{"compound": "GdScH2Cl4", "space_group": "P-6m2, No. 187", "method": "r2SCAN+rVV10", "energy above the hull (EAH) [meV/atom]": 33, "cohesive energy Ec [eV/atom]": 4.26, "crystallographic density Dx [g/cm3]": 3.90}
{"compound": "Sr3Pd2Sn7", "space_group": "Cmmm, No. 65", "method": "r²SCAN", "imaginary part of the interband dielectric function at 0.5 eV": 72, "imaginary part of the interband dielectric function at 0.75 eV": 38, "imaginary part of the interband dielectric function at 1 eV": 31, "imaginary part of the interband dielectric function at 1.25 eV": 27, "imaginary part of the interband dielectric function at 1.5 eV": 21, "imaginary part of the interband dielectric function at 2 eV": 14}
{"compound": "SrPtAl2Si", "space_group": "I4mm, No. 107", "method": "r²SCAN", "total DOS at the Fermi energy calculated with SOC [per eV per atom]": 0.34}
{"compound": "SrEu(OH)2Br2", "space_group": "Cm, No. 8", "method": "HSE", "computed band gap [eV]": 2.49}
{"compound": "CaPd2Si", "space_group": "Pnma", "method": "r²SCAN", "average Bader volume per Ca atom [Å3]": 12.8, "average Bader volume per Pd atom [Å3]": 21.3, "average Bader volume per Si atom [Å3]": 15.3}
{"compound": "Ag4MgF6", "space_group": "P4/mnc, No. 128", "method": "r²SCAN", "density-of-states mass of conduction electrons [m_0]": 0.47, "effective conduction band density of states (300 K) [cm^-3]": 8.1e+18, "E_CB2 − E_CB1 [eV]": 2.84, "mh [m_0]": 5.4, "mdh* [m_0]": 7.4, "effective valence band density of states (300 K) [cm^-3]": 5e+20}
{"compound": "BaYNiO4", "space_group": "I4mm", "method": "r2SCAN+U", "barium 5p occupation number per atom": 5.9, "mean energy of the filled barium 5p states measured from the Fermi level [eV]": -10.59, "yttrium 4d occupation number per atom": 1.2, "mean energy of the filled yttrium 4d states measured from the Fermi level [eV]": -2.73, "nickel 3d occupation number per atom": 8.1, "mean energy of the filled nickel 3d states measured from the Fermi level [eV]": -3.80}
{"compound": "La3Al5S12", "space_group": "Ia-3d", "method": "r2SCAN shifted to the HSE06 gap", "refractive index n (λ → ∞)": 2.37, "high-frequency relative permittivity": 5.64, "n at 589 nm": 2.48, "Abbe number Vd": 17, "optical absorption edge at 1 μm⁻¹ (direct transitions only) [eV]": 3.42, "computed absorption edge offset above Eg [eV]": 0.46}
{"compound": "LuSI", "space_group": "Pmmn, No. 59", "method": "r2SCAN+rVV10", "in-plane electron effective mass [m_0]": 0.54, "density-of-states mass of conduction electrons [m_0]": 0.94, "effective conduction band density of states (300 K) [cm^-3]": 2.3e+19, "E_CB2 − E_CB1 [eV]": 0.31, "mh [m_0]": 0.60, "hole effective mass parallel to the layers [m_0]": 0.48}
{"compound": "ordered Mg0.25Zn1.75Ga3", "space_group": "R-3, No. 148", "method": "r²SCAN", "electronic density of states at the Fermi level N(EF) [per eV per atom]": 0.34}
{"compound": "Fr2MnTiS4", "space_group": "Fddd", "method": "r2SCAN+rVV10", "magnitude of the S quadrupole coupling constant [MHz]": 3.62, "max. NQR freq. (S) [MHz]": 1.82}
{"compound": "ordered Sn0.75Ge0.25", "space_group": "P-4m2, No. 115", "method": "r²SCAN", "minimum tin–germanium bond distance d_min [angstrom]": 2.69, "dNN(Sn–Sn) [angstrom]": 2.81}
{"compound": "Co2NiIr", "space_group": "I-4m2, No. 119", "method": "r²SCAN", "magnetic moment per atom [Bohr magnetons per atom]": 1.40}
{"compound": "Y2Rh5CuSi2", "space_group": "P4/mbm", "method": "r²SCAN", "bare plasma frequency ωpl [eV]": 3.03, "RMS Fermi velocity [×10⁵ m/s]": 3.79, "bulk resistivity × electron mean free path [×10⁻¹⁶ Ω m²]": 22.4, "smallest intraband plasma frequency [eV]": 2.50, "maximum Drude plasma frequency [eV]": 3.88, "figure of merit ρλ along the optimal transport axis [×10⁻¹⁶ Ω m²]": 14.3}
{"compound": "Zr4Mn2In5", "space_group": "P2/m, No. 10", "method": "r²SCAN", "average Bader volume per Zr atom [Å3]": 16.9, "average Bader volume per Mn atom [Å3]": 17.9, "average Bader volume per In atom [Å3]": 25.9}
{"compound": "C12H14N2NiO4", "space_group": "C2/c, No. 15", "method": "r2SCAN+rVV10", "magnitude of the Ni quadrupole coupling constant [MHz]": 4.53, "max. NQR freq. (Ni) [MHz]": 2.27}